Simulation summary

DD-PBE0 on r2SCAN geometries run on single interstitial Ge atom in a-SiBCN:H with 8% H, EF = (E_VBM + E_CBM)/2 (remark: not checked against measurements; the glass is a bond-switching model; no lower charge was tried; the guest binds to a flaw of the glass in some cells) finished: most stable charge state = 0.00 e
DFT (r2SCAN) run on an extra Co atom in amorphous ZnSnO3, Fermi level at mid-gap (remark: not checked against measurements; a learned potential made the glass; charge or spin leaves the guest in some cells) finished: most stable charge state = 2 e
DD-PBE0 on r2SCAN geometries run on added Pd atom in a-InGaZnO₄, EF = (E_VBM + E_CBM)/2 (remark: not checked against measurements; a learned potential made the glass) finished: most stable charge state = 2 e
HSE06 on r2SCAN geometries run on added Li atom in a-HfSiO₄, EF = (E_VBM + E_CBM)/2 (remark: not checked against measurements; a learned potential made the glass) finished: most stable charge state = 1 e
HSE06 on r2SCAN geometries run on gallium antimonide (space group F-43m, cubic), hydrogen interstitial at the Sb-core 30-degree Shockley partial, Burgers vector 1/6⟨112⟩, line along ⟨110⟩, glide plane (111), core structure: glide set, with its core atoms paired along the line, one defect per 17.3 Å of line (remark: not checked against measurements; an electronic state is unsure) finished: most stable charge state (at the core, Fermi level at mid-gap) = -1 e, most stable charge state (in the bulk, Fermi level at mid-gap) = 1 e, transition level above the bulk valence band (+1/-1, in the bulk) = 0.49 eV
HSE06 on r2SCAN geometries run on extra Pb atom in organosilicate glass (SiCOH) with CH₂ as a quarter of its bridges, EF = (E_VBM + E_CBM)/2 (remark: not checked against measurements; the glass is a bond-switching model; no lower charge was tried) finished: most stable charge state = 0.00 e
DD-PBE0 on r2SCAN geometries run on extra tungsten atom in amorphous SiOₓ where x = 1.5, EF = (E_VBM + E_CBM)/2 (remark: not checked against measurements; the glass is a bond-switching model; no lower charge was tried) finished: most stable charge state = 0.00 e
DFT (r2SCAN) run on one extra Ge atom in porous carbon-doped silicon oxide (SiCOH) with two methyl groups for each three Si, EF = (E_VBM + E_CBM)/2 (remark: not checked against measurements; the glass is a bond-switching model; no lower charge was tried) finished: most stable charge state = 0.00 e
HSE06 on r2SCAN geometries run on gallium nitride (space group P6₃mc, hexagonal), P substituting for N at an undissociated basal screw dislocation, Burgers vector 1/3⟨11-20⟩, line along ⟨11-20⟩, core structure: shuffle set, in the middle of a six-membered ring, one defect per 12.7 Å of line (remark: not checked against measurements) finished: most stable charge state (at the core, Fermi level at mid-gap) = 0.00 e, most stable charge state (in the bulk, Fermi level at mid-gap) = 0.00 e, transition level above the bulk valence band (+2/0, at the core) = 1.29 eV, transition level above the bulk valence band (+1/0, in the bulk) = 0.05 eV
HSE06 on r2SCAN geometries run on aluminum nitride (space group P6₃mc, hexagonal), interstitial beryllium at an a-type threading edge dislocation (TED), Burgers vector 1/3⟨11-20⟩, line along [0001], glide plane (1-100), core structure: 4 ring, one defect per 10.0 Å of line (remark: not checked against measurements) finished: most stable charge state (at the core, Fermi level at mid-gap) = 0.00 e, most stable charge state (in the bulk, Fermi level at mid-gap) = 2 e, transition level above the bulk valence band (+2/+1, at the core) = 1.92 eV, transition level above the bulk valence band (+1/0, at the core) = 2.07 eV, transition level above the bulk valence band (0/-1, at the core) = 3.23 eV, transition level above the bulk valence band (+2/+1, in the bulk) = 3.64 eV
DD-PBE0 on r2SCAN geometries run on added W atom in a-Ta₃N₅, EF = (E_VBM + E_CBM)/2 (remark: not checked against measurements; a learned potential made the glass) finished: most stable charge state = 6 e
PBEsol on r2SCAN geometries run on added Ge atom in a-Si₄O₅N₂, EF = (E_VBM + E_CBM)/2 (remark: not checked against measurements; a learned potential made the glass; no lower charge was tried) finished: most stable charge state = 0.00 e
HSE06 on r2SCAN geometries run on silicon (space group Fd-3m, cubic), interstitial Ni at the full screw dislocation core, Burgers vector 1/2⟨110⟩, line along ⟨110⟩, core structure: glide set, reconstructed with a double period, one defect per 15.4 Å of line (remark: not checked against measurements) finished: most stable charge state (at the core, Fermi level at mid-gap) = 0.00 e, most stable charge state (in the bulk, Fermi level at mid-gap) = 0.00 e
HSE06 on r2SCAN geometries run on silicon carbide (space group F-43m, cubic), C-site B in the core of the 90° C-core Shockley partial, Burgers vector 1/6⟨112⟩, line along ⟨110⟩, glide plane (111), core structure: glide set, with the double-period reconstruction, one defect per 12.3 Å of line (remark: not checked against measurements) finished: most stable charge state (at the core, Fermi level at mid-gap) = 0.00 e, most stable charge state (in the bulk, Fermi level at mid-gap) = -1 e, transition level above the bulk valence band (+1/0, at the core) = 1.07 eV, transition level above the bulk valence band (0/-1, at the core) = 1.33 eV, transition level above the bulk valence band (+1/0, in the bulk) = 0.13 eV, transition level above the bulk valence band (0/-1, in the bulk) = 0.67 eV
HSE06 on r2SCAN geometries run on added Co atom in a-Zn₂SiO₄, EF = (E_VBM + E_CBM)/2 (remark: not checked against measurements; a learned potential made the glass) finished: most stable charge state = 2 e
DD-PBE0 on r2SCAN geometries run on an extra W atom in amorphous Al3O3N, Fermi level at mid-gap (remark: not checked against measurements; a learned potential made the glass; a higher charge may be more stable) finished: most stable charge state = 3 e